When the (001) surface of Sc5Co4Ni [P4/mmm] (ending in Ni over Sc) is calculated with r2SCAN, the work function Φ is 4.18 eV. We ran r2SCAN on the (101̄0) face of hexagonal Zr₆FeGa₂ intermetallic [P6̄2m] (outermost layer Zr, subsurface Ga) and found that its work function Φ is 3.74 eV.